PET-MAD-S 1.6 (machine-learned potential) run on CaMgSe2 in P4/mmm finished: G_VRH = 37.66 GPa, Young's modulus (Voigt–Reuss–Hill average) = 92.53 GPa, ΔE relative to R-3m = 47.34 meV per atom, ν_H = 0.229, longitudinal sound velocity v_l (polycrystalline) = 5.228 km s⁻¹, isotropic aggregate V_S = 3.101 km s⁻¹
r²SCAN run on BaCa2SrTaNbO9 in P3m1 finished: highest Γ-point phonon frequency of the simulation cell = 880.1 cm^-1
PET-OMat-S (machine-learned potential) run on SbCoF6 in R-3 finished: lowest optical phonon frequency at Γ (imaginary shown as negative) = 65.04 cm^-1
PET-OMAD-S+D3(BJ) (machine-learned potential) run on In2GaTeSe2 in P3m1, -0.8% uniaxial strain along [11-20] finished: lowest optical phonon frequency at Γ (imaginary shown as negative) = 13.03 cm^-1
r²SCAN run on β-gallium(III) nitride, -2.4% biaxial strain in the (001) plane, other dimensions held finished: strain energy = 19.45 meV per atom, average in-plane normal stress (+ tensile, − compressive) = -11.56 GPa
PET-MAD-S 1.6 (machine-learned potential) run on MgYCuGa in F-43m finished: formation energy = -0.37 eV atom⁻¹
r²SCAN run on TaHfMo2P4 in Pmm2 finished: formation energy = -0.91 eV atom⁻¹
GGA-PBEsol run on magnesium orthovanadate in Cmce, +1% biaxial strain in the (001) plane, other dimensions held finished: static dielectric constant κ = 9.9 [observed: unstrained Mg3V2O8 (Cmce): static permittivity 9.4 (ceramic, microwave frequency)]
DD-PBE0 run on Zn4SSe2Te in Pmm2 finished: calculated minimum direct band gap = 2.045 eV
HSE run on TiZrSn2Bi2 in P4mm finished: lowest optical phonon frequency at Γ (imaginary shown as negative) = 66.38 cm^-1
mBEEF run on K5InO4 in P2/m (remark: doubtful: the gap is so narrow that the bands may be crossed or inverted) finished: calculated minimum direct band gap = 0.199 eV
HSE run on LiGeP in R3m finished: calculated band gap = 0.87 eV
r²SCAN+D3(BJ) run on WTi3SSe7 in P3m1 finished: lowest optical phonon frequency at Γ (imaginary shown as negative) = 14.65 cm^-1
AM05 run on SnPb3S3Se in Cm (remark: doubtful: the cell and its end members may not have kept one structure) finished: Pb4S3Se–Sn4S3Se mixing energy (C2/m endmembers as reference) = 4.446 meV per atom
r²SCAN run on ZrCuSn in P6_3mc, +0.5% biaxial strain in the (0001) plane finished: lowest optical phonon frequency at Γ (imaginary shown as negative) = 93.30 cm^-1
PET-OMat-S (machine-learned potential) run on Ag5Sn in P-62m, +2% biaxial strain in the (0001) plane finished: lowest optical phonon frequency at Γ (imaginary shown as negative) = 46.45 cm^-1